Calculated properties

compound, space group, case, functional, remark, electron band mass [m_0]
InGaAlP3, P3m1, -, LDA, -, 0.11
triclinic TiGeSi2N4O2, P1, "under uniaxial strain of +2% in the [010] direction, other dimensions fixed", GGA-PBE, doubtful, 1.52
orthorhombic ordered MoS1.5Te0.5, Imm2, +1.6% axial strain in the [100] direction, PBE+D3(BJ), -, 0.62
monoclinic ordered Ge0.5Si0.5O2, P21, -, GGA-PBE, -, 0.64
tetragonal Pb3SnHf2O9, P4/mmm, -, PW91, doubtful, 0.29
orthorhombic Sr3HfZr2O9, Cmmm, -, r²SCAN, -, 0.51
monoclinic CdHg2Te3, C2, -, GGA-PBEsol, doubtful, 0.41
bismuth sulfide, -, "atomically thin sheet, uniaxial strain ε_xx = +6%, x ∥ shortest lattice vector", GGA-PBE, -, 0.15
monoclinic ordered Hf0.25Zr0.75S2, C2/c, -, PBE+rVV10L, -, 0.74
monoclinic GaAl3AsSb3, Cm, "(100) biaxial strain, ε = -1%", GLLB-SC, -, 0.10
GaTe, -, "sheet, +2% biaxial strain in its plane", GGA-PBE, doubtful, 0.12
tetragonal lutetium niobate, P-4m2, P = 12 GPa, r²SCAN, doubtful, 0.65
monoclinic ordered Mg0.5Zn0.5O, Pm, strained +2.25% in shear between [001] and [010], AM05, -, 0.25
orthorhombic ordered Hf0.25Zr0.75O2, Amm2, "under uniaxial strain of +1.5% in the [100] direction, other dimensions fixed", GGA-PBE, -, 0.82
tetragonal Pb2TiSnO6, I4mm, "(001) biaxial strain, ε = +1.5%", revPBE, -, 0.81
rhombohedral SnSc2Te4, R-3m, -, r2SCAN+rVV10, doubtful, 1.07
tetragonal BaPb3Al2Nb2O12, I4mm, -, RPBE, doubtful, 0.43
monoclinic ordered Ga0.5Al0.5P, Cm, +1.2% axial strain in the [010] direction, PBEsol+D3(BJ), doubtful, 0.33
orthorhombic zirconium germanate, Cmmm, -, PW91, -, 0.38
rhombohedral Li16Nb2N8O, R-3, "(0001) biaxial strain, ε = -1.6%", GGA-PBE, -, 1.04
rhombohedral ordered Sc0.5Al0.5N, R-3m, "(10-10) biaxial strain, ε = +1%", rev-vdW-DF2, doubtful, 0.37
monoclinic Sb4S2TeSeI4, Pm, strained +3.6% in shear between [010] and [100], MS2, -, 0.33
α-BaSnP2O8, -, "under uniaxial strain of +2.4% in the [001] direction, other dimensions fixed", GGA-PBE, -, 0.70
LiAlZr2O6, Pmm2, -, GGA-PBEsol, -, 0.54